BaB2S6 (Cmce, no. 64) by r2SCAN => electron effective mass along the c axis 1.1 mₑ, effective electron mass in the b direction 1.1 mₑ, electron effective mass along the a axis 7.5 mₑ
C8H6Cd2I4N4 (P21/c, no. 14) by r²SCAN+rVV10 => effective mass of electrons at an angle of 15° to the crystallographic a axis 5.3 mₑ, electron effective mass at 15° from the normal to the ab plane 12 mₑ, effective electron mass in the b direction 20 mₑ